DFT results

Formula  Functional  Work function [eV]  observed
fcc silver (100) surface  r2SCAN+rVV10  4.32  work function 4.64 eV (fcc, single crystal, (100) face)